Simulation summary

Compound & Symmetry & Case & Theory & Remark & Result \\
\hline
ordered Sc$_{0.125}$Al$_{0.875}$N & Cm & Ru incorporated on the Al sublattice, ordered alloy, Wyckoff position 2a, coordinated by 4 N at an average distance of 1.91 Å & r2SCAN with HSE06 band edges & less sure for a partly filled d or f shell; a charge may not be stable; an unsure finite-size correction; the host's gap may be too narrow & E(-3/-2) - E$_{VBM}$ 5.25 eV; E$_{CBM}$ - E(-3/-2) 0.10 eV \\
the gas-phase ion-pair formation e⁻ + TiMeCl → TiCl⁺ + CH3⁻ + e⁻ & - & - & PBE0-D3(BJ)//ωB97X-D3(BJ) & not checked against measurements & thermodynamic threshold energy at 0 K 9.78 eV \\
the gas-phase reaction cyclo[C(CH3)CH2CH2CH2CH] → cyclo[C(CH3)CHCH2CH2CH] + H & - & - & a collision-limit estimate on ωB97M(2)//PBE0-D3(BJ) with Lindemann falloff & not checked against measurements & log₁₀ k$_{ub}$ (s⁻¹), upper bound at T = 300 °C and p(N$_{2}$) = 100 Pa -15.6 \\
SiF$_{3}$CH$_{3}$* dissociation into CH$_{3}$* and SiF$_{3}$* on Ru(0001) & - & - & r2SCAN+rVV10//rev-vdW-DF2 & not checked against measurements & ΔE of reaction with adsorbates at infinite separation -1.03 eV \\
B4 zinc oxide & - & Ca incorporated on the Zn sublattice, neutral charge state, defect density 1×10²⁰ cm⁻³ & r2SCAN + T-matrix and Boltzmann transport & this method missed its lab check & mean defect-induced phonon scattering rate at 1.5 THz 5.6 ns⁻¹; mean defect-induced phonon scattering rate at 2 THz 24 ns⁻¹; mean defect-induced phonon scattering rate at 3 THz 28 ns⁻¹; mean defect-induced phonon scattering rate at 4 THz 13 ns⁻¹ \\
sphalerite-type Al$_{0.83}$Sc$_{0.17}$N with Ga occupying 33.3% of the cation sublattice & - & fully relaxed, single Al$_{24}$Ga$_{16}$Sc$_{8}$N$_{48}$ SQS & r2SCAN+rVV10 & - & unit-cell edge length a 4.489 angstrom \\
pristine GaN(10$\bar{1}$0) & - & Cl atom (in C2H6ClSi; bonded to Si, and to Ga of the surface) of reacted SiMe3Cl (split into C2H6ClSi (on Ga and N) and CH3 (on Ga)), surface concentration Γ = 1.01 nm⁻² & r2SCAN ΔSCF on r2SCAN+rVV10 geometries & not checked against measurements; other products may be lower & shift in chlorine 2p3/2 binding energy from that of chlorine bonded to silicon in trimethylchlorosilane (TMCS) vapor -0.06 eV; initial-state part of the Cl 2p3/2 shift (relative to Cl bonded to Si in gaseous SiMe3Cl) 1.70 eV; final-state (screening) part of the Cl 2p3/2 shift (relative to Cl bonded to Si in gaseous SiMe3Cl) -1.76 eV \\
amorphous sp²-bonded BN & - & reaction B-N + HF → B-F + H-N of one molecule with one B-N bond, at one 1.42 Å bond picked as typical, with the attacked B bonded to 3 N, and the leaving N to 3 B at angles of 102° and 115° to the bond & rev-vdW-DF2 on r2SCAN+rVV10 geometries & the same calculation in r2SCAN+rVV10 missed its lab check on reaction energies; the glass is a bond-switching model; the molecule splits at another bond first; the attacked bond doesn't fully break & energy of reaction from the separated gas molecule and glass, negative when energetically favored -0.70 eV \\
gas-phase EI fragmentation InFBr$_{2}$ + e⁻ → [InFBr]⁺ + Br + 2e⁻ & - & - & B2GP-PLYP-D3(BJ)//ωB97X-D3(BJ) & not checked against measurements & thermodynamic threshold energy at 0 K 11.45 eV \\
Sc-doped InGaZnO$_{4}$ (R3m, 25% of Ga sites substituted, 3.1×10²¹ cm⁻³) & - & non-SOC calculation, crystal with distinct Ga and Zn layers, ordered array of charge-neutral dopants, undoped lattice constants from r2SCAN & TASK on r2SCAN geometries & not checked against measurements & dopant scattering strength for electrons 2.69 eV from the band edge at scattering vector 1.12 Å⁻¹, as rms matrix element times cell volume 54 eV Å³ \\
Si–C bond cleavage in the SiC or SiCO cluster model SiF$_{3}$-CH(SiH$_{3}$)$_{2}$ by OH⁻ in aqueous solution & - & 3 additional explicit H₂O, etchant at 1 mol L⁻¹, associative reaction path & LC-ωPBE-D3(BJ)/SMD//B3LYP-D4 & this method missed its lab check; no saddle was found, so a constrained structure stands in for it & relative Gibbs energy of TS1 (Si-O formation, 25 °C, separated reactants taken as zero) 42.0 kJ mol⁻¹ \\
single Ag dopant replacing a host atom 2.2 Å under the Ir(111) surface & - & - & rev-vdW-DF2 & this method missed its lab check on pure metals & Ag-for-Ir substitution energy vs. solid silver and iridium 1.45 eV; E$_{segr}$ from a like site at 4.4 Å depth to this site (negative if exothermic) -0.08 eV \\
two-atom system of uncharged Na and Kr in free space & - & lowest state found, head-on (180° c.m. scattering), c.m. energies & scalar-relativistic PBE0 & not checked against measurements & classical turning point at 1000 eV 0.4669 angstrom; classical turning point at 3000 eV 0.3058 angstrom \\
cubic indium oxide & - & defect pair of N incorporated on the O sublattice and Ge incorporated on the In sublattice, charge +3, spin 1/2, on the In site with 6 O at a mean 2.19 Å, about C1 symmetry, nucleus: In with 6 O at 2.11 to 2.30 Å, 3.21 Å from the atom with the most spin & DD-PBE0 on HSE06 geometries & - & indium-115 quadrupole coupling constant eQV_zz/h 176 MHz; Voronoi spin population of the atom 0.009 electrons \\
B in place of Al at the 180° domain wall on (10-10) in wurtzite AlN & - & the zigzag inversion boundary IDB*, charge 0, one defect per 93 Å² of wall & HSE06 on r2SCAN+rVV10 geometries & not checked against measurements & domain-wall binding energy of the defect (positive = bound) 0.161 eV; absolute energy difference between the two domains 0.000 eV \\
a-InGaZnO$_{4}$ & - & O atom (bonded to 2 Ga and 1 Zn; 2.81 Å from the defect) at an O vacancy holding one H (charge +1; as H on metal; the missing O was bonded to 1 In and 3 Ga; nearest metals Ga at 2.0 Å, Ga at 2.3 Å, Ga at 2.4 Å, In at 2.5 Å and Ga at 3.7 Å) & r2SCAN & such values missed their lab check; a learned potential made the glass & electric quadrupole coupling constant C_Q of the O-17 nucleus 5.36 MHz; quadrupole asymmetry parameter η 0.43 \\
quartz (silica) & P3$_{2}$21 & Au incorporated on the Si sublattice, μ$_{tot}$(q = -2) = 1 μB, μ$_{tot}$(q = -3) = 0 μB, q = -2 in a metastable atomic configuration & HISS & an unsure charge correction; one vibration describes it poorly; such barriers missed their lab check, and real ones can be far lower & classical barrier to electron trapping by the defect in charge state -2, from configuration-coordinate curves 0.01 eV; Marcus electron-capture barrier, q = -2 0.00 eV \\
titanium diboride (TiB$_{2}$) & P6/mmm & Ru in solid solution, rich limits from the elemental reference phases or the onset of spontaneous vacancy formation, neglecting secondary compound phases & PBEsol on r2SCAN geometries & the same calculation in r2SCAN missed its lab check; may not be converged with the cell's size; this route is in doubt & equilibrium E$_{a}$ for Ti-vacancy-assisted diffusion from the ground-state site, Ti-rich 10.70 eV; activation energy for Ti-vacancy-mediated diffusion at equilibrium under B-rich conditions, referenced to the most stable site 7.32 eV \\
diamond cubic silicon & Fd$\bar{3}$m & defect pair of a substitutional In dopant and a substitutional Ge dopant, charge -1, atom: Ge with 3 Si at 2.37 Å and 1 In at 2.55 Å, part of the defect & HSE06 ΔSCF on r2SCAN geometries & such values missed their lab check; one k-point can split like atoms by about 0.3 eV & Ge 2p XPS chemical shift vs. Ge on the Si site (q = 0) -0.76 eV \\
the gas-phase dissociation GeMeCl⁻ → GeMe + Cl⁻ & - & - & ωB97M-V//ωB97X-D3(BJ) & not checked against measurements & energy change on dissociation at 0 K 1.55 eV \\
gas-phase reaction Mo(NMe2)6 + NH3 → Mo(NH2)(NMe2)5 + HNMe2 & - & - & r2SCAN-D4//PBE0-D3(BJ) & not checked against measurements & ΔH_298K for the reaction 18.5 kJ mol⁻¹ \\
rutile TiO2 with 1 Sc for Ti and 1 Cl for O in 8 formula units & - & lowest arrangement found, stress-free, space group Cm, the ideal rutile cell's axes a ≤ b, single domain at 0 K and fixed strain & r2SCAN+rVV10 with PBEsol's Born charges and ε∞ & this method missed its lab check; the cell is polar, so this may be a frozen ferroelectric's response; undoped rutile TiO2 comes out much too soft & lowest principal value of the static dielectric constant κ 28.8; intermediate principal static relative permittivity 56.4; static dielectric constant ε$_{s}$ (largest principal component) 179 \\
HfO2 & - & recoiling O atom, monoclinic baddeleyite structure, axes a < b < c, β = 99°, bonded to 3 Hf, 192-atom cell at 0 K, kicked about 3° off the line of one of its bonds, away from that neighbour, 33° from pointing at a bonded neighbour, 112° from the c axis, on a line that passes 1.0 Å from the O atom 2.3 Å ahead, one trajectory after a recoil of 29.7 eV & r2SCAN molecular dynamics & - & PKA kinetic energy at t = 28.08 fs 4.82 eV; PKA kinetic energy at t = 41.54 fs 1.84 eV; PKA kinetic energy at t = 63.54 fs 0.09 eV; PKA kinetic energy at t = 93.88 fs 0.14 eV; PKA kinetic energy at t = 139.16 fs 0.13 eV; PKA kinetic energy at t = 207.87 fs 0.09 eV \\
the gas-phase dissociative electron attachment e⁻ + NbF3 → NbF2 + F⁻ & - & - & B2GP-PLYP-D3(BJ)//ωB97X-D3(BJ) & not checked against measurements; a ground state's spin is unsure & thermodynamic threshold energy at 0 K 2.32 eV \\
non-crystalline In-Zn oxide of metal composition In:Zn = 1:1 & - & Zn atom (bonded to 4 O; 3.74 Å from the defect) at an O vacancy (charge +2; the missing O was bonded to 1 In and 3 Zn; nearest metals Zn at 1.9 Å, In at 2.1 Å, Zn at 2.2 Å, Zn at 3.1 Å and Zn at 3.2 Å) & r2SCAN & such values missed their lab check; a learned potential made the glass & ⁶⁷Zn quadrupole coupling constant (C_Q) -15.1 MHz; quadrupole asymmetry parameter η 0.88 \\
an isolated pair of neutral Ne and Co atoms & - & lowest electronic state found, relative to the separate atoms & scalar-relativistic Hartree-Fock & not checked against measurements & pair interaction energy at an interatomic distance of 1.6 Å 3.716 eV; pair interaction energy at an interatomic distance of 1.8 Å 1.996 eV; pair interaction energy at an interatomic distance of 2 Å 1.199 eV; pair interaction energy at an interatomic distance of 2.2 Å 0.764 eV; pair interaction energy at an interatomic distance of 2.4 Å 0.496 eV; pair interaction energy at an interatomic distance of 2.6 Å 0.322 eV \\
ordered Hf$_{0.5}$Zr$_{0.5}$O$_{2}$ & Pc & B in an interstitial position, ordered alloy, at the energy minimum of the migration path & PBEsol & a rival form or path lies close; not checked against measurements & defect relaxation volume in charge state +3 at E$_{F}$ = E$_{VBM}$ 7.9 Å³; relaxation volume of the defect with charge +3, electron chemical potential at the CBM 14.6 Å³ \\
gaseous Ni(O2CH) & - & name: (formato)nickel & ωB97M-V//ωB97X-D3(BJ) & not checked against measurements; a ground state's spin is unsure & electron affinity E(optimized neutral) − E(optimized anion) 0.80 eV; vertical detachment energy of the anion 1.24 eV \\
diffusion of the pair of substitutional Si and a vacancy on Ti sites in bulk rock-salt TiN & - & - & RPBE & not checked against measurements & activation energy for migration 3.32 eV \\
a-In–Ga–Zn–O with cation ratio In:Ga:Zn = 1:1:2 & - & Zn atom (bonded to 4 O; 3.10 Å from the defect) at interstitial H (charge -1; as a hydroxyl; nearest metals Ga at 2.5 Å, In at 2.7 Å, Ga at 2.8 Å, In at 3.0 Å and Zn at 3.1 Å) & r2SCAN & such values missed their lab check; a learned potential made the glass; the structure isn't a minimum in HSE06; metals trap two of the electrons, and in HSE06 such forms are almost never as stable as charge +1; includes a lasting rearrangement of the glass & ⁶⁷Zn quadrupole coupling constant (C_Q) 34.7 MHz; quadrupole asymmetry parameter η 0.39 \\
gas-phase dissociative ionization e⁻ + 2-C5F8 → CF3CF2CCCF2⁺ + F + 2 e⁻ & - & parent molecule: octafluoro-2-pentyne & B2GP-PLYP-D3(BJ)//ωB97X-D3(BJ) & this method's mean absolute error is over its lab check's limit & thermodynamic threshold energy at 0 K 13.39 eV \\
zinc-blende gallium phosphide & - & W in an interstitial position & DD-RSH-CAM & a lower state may be missing; this method missed its lab check & highest stable defect charge state 2 e; lowest thermodynamically stable charge state 0.00 e \\